Calculated properties

Within r2SCAN, In3Ga2As2Bi3 (space group R3m, no. 160) is found to have a density of 6.577 g/cm^3, a mean NN distance of 2.659 angstrom, a length of lattice vector a of 4.482 angstrom, a cell length c of 54.88 angstrom and an avg. NN distance at the Bi site (4 neighbors) of 2.799 angstrom.

BaSiN2 (space group I-42d) was studied in HSE06, where its density equals 5.607 g/cm^3, its mean NN distance equals 2.009 angstrom, its length of lattice vector a equals 5.516 angstrom, its cell length c equals 7.532 angstrom and its avg. NN distance at the Ba site (4 neighbors) equals 2.804 angstrom.

Within r2SCAN, Mo2BP (space group P63/mmc) is found to have a density of 7.551 g/cm^3, a mean NN distance of 2.285 angstrom, a length of lattice vector a of 3.256 angstrom, a cell length c of 11.20 angstrom and an avg. NN distance at the Mo site (6 neighbors) of 2.350 angstrom.

Within r2SCAN, SnAlRe (space group P4/nmm, no. 129) is found to have a density of 11.03 g/cm^3, a mean NN distance of 2.701 angstrom, a length of lattice vector a of 3.382 angstrom, a cell length c of 8.737 angstrom and an avg. NN distance at the Sn site (10 neighbors) of 2.937 angstrom.

Within PBEsol, CdRbAsBr3Cl3 (space group P1, no. 1) is found to have a density of 3.477 g/cm^3, a mean NN distance of 2.643 angstrom, a length of lattice vector a of 6.779 angstrom, a unit-cell parameter b of 6.779 angstrom, a cell length c of 7.399 angstrom and an avg. NN distance at the As site (6 neighbors) of 2.575 angstrom.

Within PBEsol, Pb3Ge3S2Se2Te2 (space group Cm, no. 8) is found to have a density of 6.899 g/cm^3, a mean NN distance of 2.713 angstrom, a length of lattice vector a of 21.63 angstrom, a unit-cell parameter b of 4.152 angstrom, a cell length c of 7.520 angstrom and a cell angle beta (conventional cell) of 110.2 deg.

Ba2OTe (space group P4/nmm, no. 129) was studied in r2SCAN (remark: doubtful: two programs disagree under PBEsol), where its density equals 5.374 g/cm^3 and its mean NN distance equals 2.795 angstrom.

Within r2SCAN, TaNb5Si2 (space group P-4m2) is found to have a density of 8.788 g/cm^3, a mean NN distance of 2.602 angstrom, a length of lattice vector a of 5.077 angstrom, a cell length c of 5.144 angstrom, a mean separation ⟨d⟩ between niobium and its 14 closest neighbors of 2.965 angstrom and a mean separation ⟨d⟩ between tantalum and its 14 closest neighbors of 2.955 angstrom.

L12 Pt3Ge (space group Pm-3m) was studied in r2SCAN, where its density equals 17.95 g/cm^3, its mean NN distance equals 2.781 angstrom, its length of lattice vector a equals 3.933 angstrom and its avg. NN distance at the Pt site (12 neighbors) equals 2.781 angstrom.

GaAl3Ba2Te8 (space group P-42m, no. 111) was studied in HSE06, where its density equals 4.808 g/cm^3, its mean NN distance equals 2.774 angstrom, its length of lattice vector a equals 8.612 angstrom, its cell length c equals 6.735 angstrom, its mean separation ⟨d⟩ between aluminum and its 4 closest neighbors equals 2.631 angstrom and its mean separation ⟨d⟩ between gallium and its 4 closest neighbors equals 2.640 angstrom.

Within r2SCAN, K6OTe2 (space group P-3m1) is found to have a density of 2.853 g/cm^3, a mean NN distance of 2.821 angstrom, a length of lattice vector a of 7.570 angstrom, a cell length c of 5.933 angstrom and a d_avg (K site to first-shell neighbours) of 2.595 angstrom.

Within r2SCAN, ordered K0.5Na1.5O (space group P-4m2, no. 115) is found to have a density of 2.442 g/cm^3, a mean NN distance of 2.469 angstrom, a length of lattice vector a of 4.069 angstrom, a cell length c of 5.753 angstrom and an avg. NN distance at the O site (8 neighbors) of 2.493 angstrom.

Within r2SCAN, TlAgSSe (space group I212121, no. 24) is found to have a density of 6.421 g/cm^3, a mean NN distance of 2.576 angstrom, a length of lattice vector a of 5.958 angstrom, a unit-cell parameter b of 6.122 angstrom, a cell length c of 12.01 angstrom and an avg. NN distance at the Ag site (4 neighbors) of 2.596 angstrom.

PdIrNb6 (space group I4/mmm, no. 139) was studied in r2SCAN, where its density equals 10.37 g/cm^3, its mean NN distance equals 2.812 angstrom, its length of lattice vector a equals 4.649 angstrom, its cell length c equals 12.69 angstrom and its avg. NN distance at the Nb site (14 neighbors) equals 3.000 angstrom.

Within r2SCAN, B2AsP (space group P3m1, no. 156) ((3,3) superlattice) is found to have a density of 4.181 g/cm^3, a mean NN distance of 2.001 angstrom, a length of lattice vector a of 3.279 angstrom, a cell length c of 16.31 angstrom, a mean separation ⟨d⟩ between phosphorus and its 4 closest neighbors of 1.996 angstrom and a mean separation ⟨d⟩ between arsenic and its 4 closest neighbors of 2.042 angstrom.

Within r2SCAN, strontium metaniobate (space group P-31m, no. 162) is found to have a density of 4.727 g/cm^3, a mean NN distance of 2.051 angstrom, a length of lattice vector a of 5.317 angstrom, a cell length c of 5.301 angstrom and a mean separation ⟨d⟩ between niobium and its 6 closest neighbors of 1.988 angstrom. When SrNb2O6 (monoclinic, P21/c) is measured, the density is 5.11 g/cm³ (298 K).